Simulation summary

Ca2Pt3Cu (R-3m)
functional: DFT-PBEsol
density of electronic states g(E) within roughly 0.4 eV on either side of the Fermi level: 0.506 states/eV per atom
G_H: 57.98 GPa
E_VRH: 151.8 GPa
c11: 238.5 GPa
c12: 101.8 GPa
c13: 75.97 GPa

Al2CuIr2MnZr2 (#115)
functional: DFT-PBEsol
density of electronic states g(E) within roughly 0.4 eV on either side of the Fermi level: 0.510 states/eV per atom

CrMoC (#156), neutral vacant Cr site (VCr), calculated in a cell of 27 atoms
functional: r²SCAN+rVV10
density of electronic states g(E) within roughly 0.4 eV on either side of the Fermi level: 0.639 states/eV per atom

OsCs2Cl4Br2 (#139)
functional: DFT-r2SCAN
density of electronic states g(E) within roughly 0.4 eV on either side of the Fermi level: 0.362 states/eV per atom
spin polarization near E_F: -99.39 %
maximum spin magnetic moment on a single atom: 1.539 Bohr magnetons

ZrScMg (#129), neutral interstitial O atom (O_i), calculated in a cell of 24 atoms
functional: DFT-PBEsol
density of electronic states g(E) within roughly 0.4 eV on either side of the Fermi level: 0.883 states/eV per atom

Nb10MoW (C2/m)
functional: HSEsol
density of electronic states g(E) within roughly 0.4 eV on either side of the Fermi level: 0.996 states/eV per atom

SnAuSb (#216), neutral Au self-interstitial (Au_i), calculated in a cell of 24 atoms
functional: HSE12s
density of electronic states g(E) within roughly 0.4 eV on either side of the Fermi level: 0.309 states/eV per atom

NiPtCu6 (P4/mmm)
functional: DFT-PBEsol
density of electronic states g(E) within roughly 0.4 eV on either side of the Fermi level: 0.624 states/eV per atom
alloy formation enthalpy from the Pm-3m parent compounds PtCu3 and NiCu3: 8.099 meV per atom

Cu3AsS4 (#121)
functional: SOGGA
density of electronic states g(E) within roughly 0.4 eV on either side of the Fermi level: 0.227 states/eV per atom

MoNb4S10 (#160)
functional: r²SCAN+D3(BJ)-ATM
density of electronic states g(E) within roughly 0.4 eV on either side of the Fermi level: 0.565 states/eV per atom

Pd2Pt2La3Ge4 (#71), neutral Pt-on-Ge antisite defect (PtGe) (3-fold site), calculated in a cell of 33 atoms
functional: DFT-PBEsol
density of electronic states g(E) within roughly 0.4 eV on either side of the Fermi level: 0.665 states/eV per atom

Al3Cu7Ru2 (#156), neutral vacant Cu site (VCu) (next to 3 Al and 8 Cu), calculated in a cell of 36 atoms
functional: DFT-PBEsol
density of electronic states g(E) within roughly 0.4 eV on either side of the Fermi level: 0.504 states/eV per atom

Y8GaSe4S3 (R-3m)
functional: r²SCAN+D3(BJ)
density of electronic states g(E) within roughly 0.4 eV on either side of the Fermi level: 0.332 states/eV per atom

Bi3GaHf2 (#115), neutral vacant Bi site (VBi) (5-fold site), calculated in a cell of 24 atoms
functional: DFT-r2SCAN
density of electronic states g(E) within roughly 0.4 eV on either side of the Fermi level: 0.451 states/eV per atom

Ni2TiSc (#123), Pt-for-Ni substitution (PtNi), 6.25% Pt doping
functional: DFT-PBEsol
density of electronic states g(E) within roughly 0.4 eV on either side of the Fermi level: 0.965 states/eV per atom

Mn6Mo3CrV2 (#107)
functional: DFT-PBEsol
density of electronic states g(E) within roughly 0.4 eV on either side of the Fermi level: 1.085 states/eV per atom
alloy formation enthalpy from the P4/mmm parent compounds VCr2Mn3 and VMo2Mn3: 0.331 meV per atom

Fe4Sc3Ge2Si2 (#71)
functional: DFT-HSE06
remark: not the ground state
density of electronic states g(E) within roughly 0.4 eV on either side of the Fermi level: 0.327 states/eV per atom
spin polarization near E_F: -21.18 %
maximum spin magnetic moment on a single atom: 2.976 Bohr magnetons

Ca3Cu7Ga2 (C2/m)
functional: DFT-r2SCAN
density of electronic states g(E) within roughly 0.4 eV on either side of the Fermi level: 0.444 states/eV per atom

Pt8LaBaB2 (#191), neutral interstitial C atom (C_i), calculated in a cell of 36 atoms
functional: MS-B86bl
density of electronic states g(E) within roughly 0.4 eV on either side of the Fermi level: 0.399 states/eV per atom

InIr8La3 (#160)
functional: r²SCAN+SOC
density of electronic states g(E) within roughly 0.4 eV on either side of the Fermi level: 0.886 states/eV per atom

WTiZrTe6 (#149)
functional: r²SCAN+rVV10
density of electronic states g(E) within roughly 0.4 eV on either side of the Fermi level: 0.579 states/eV per atom

SnAsTe3, P-for-As substitution (PAs) in a sheet, 1-in-7 replacement
functional: DFT (LDA)
remark: doubtful: the cells may differ in a second way, such as a distortion that only some of them made, so their differences needn't come from the stated change
density of electronic states g(E) within roughly 0.4 eV on either side of the Fermi level: 0.431 states/eV per atom

In8ZnAg3 (#221)
functional: WC
density of electronic states g(E) within roughly 0.4 eV on either side of the Fermi level: 0.401 states/eV per atom

Al3Ru8Ti5 (#10), neutral vacant Ti site (VTi) (next to 1 Al, 8 Ru and 5 Ti), calculated in a cell of 32 atoms
functional: DFT-r2SCAN
density of electronic states g(E) within roughly 0.4 eV on either side of the Fermi level: 0.611 states/eV per atom